MoNiSi₂ (space group Cm, no. 8) by DFT-r2SCAN -> Mo-site bond length averaged over the 13 nearest neighbours 2.683 Å